DFT results

amorphous InGaZnO4, O atom (of a hydroxyl; neighbours Zn at 1.92 Å (which has 3 O), Zn at 2.15 Å (5 O), In at 2.18 Å (7 O); H at 0.989 Å; 0.99 Å from the defect) at interstitial H (charge -1; as a hydroxyl; nearest metals Zn at 2.5 Å, Zn at 2.6 Å, In at 2.6 Å, In at 2.8 Å and Ga at 2.9 Å)
functional: r²SCAN
remark: such values missed their lab check; a learned potential made the glass; metals trap two of the electrons, and in HSE06 such forms are almost never as stable as charge +1; includes a lasting rearrangement of the glass; the sign means little, as η is near 1
¹⁷O quadrupole coupling constant (C_Q): 5.22 MHz
quadrupolar asymmetry: 0.81